Calculated properties

G0W0@ωB97X-D3(BJ)//ωB97X-D3(BJ) gives gaseous CoOBr2 (name: dibromooxocobalt) (remark: not checked against measurements) a binding energy of occupied level 7, counted from the highest, with levels of like energy grouped of 11.6 eV, a binding energy of occupied level 8, counted from the highest, with levels of like energy grouped of 11.8 eV, a binding energy of occupied level 9, counted from the highest, with levels of like energy grouped of 12.3 eV, a binding energy of occupied level 10, counted from the highest, with levels of like energy grouped of 12.8 eV, a binding energy of occupied level 11, counted from the highest, with levels of like energy grouped of 12.9 eV and a binding energy of occupied level 12, counted from the highest, with levels of like energy grouped of 13.3 eV.

G0W0@ωB97X-D3(BJ)//ωB97X-D3(BJ) predicts that gaseous IrMe(CO)3 (name: tricarbonyl(methyl)iridium) (remark: not checked against measurements) has a binding energy of occupied level 7, counted from the highest, with levels of like energy grouped of 13.6 eV, a binding energy of occupied level 8, counted from the highest, with levels of like energy grouped of 15.2 eV, a binding energy of occupied level 9, counted from the highest, with levels of like energy grouped of 16.0 eV, a binding energy of occupied level 10, counted from the highest, with levels of like energy grouped of 16.5 eV, a binding energy of occupied level 11, counted from the highest, with levels of like energy grouped of 16.8 eV and a binding energy of occupied level 12, counted from the highest, with levels of like energy grouped of 17.7 eV.

G0W0@ωB97X-D3(BJ)//ωB97X-D3(BJ) predicts that gaseous SnH2Cl (name: chlorodihydridotin) (remark: not checked against measurements) has a binding energy of occupied level 7, counted from the highest, with levels of like energy grouped of 12.8 eV, a binding energy of occupied level 8, counted from the highest, with levels of like energy grouped of 12.9 eV, a binding energy of occupied level 9, counted from the highest, with levels of like energy grouped of 16.5 eV, a binding energy of occupied level 10, counted from the highest, with levels of like energy grouped of 17.2 eV and a binding energy of occupied level 11, counted from the highest, with levels of like energy grouped of 24.6 eV.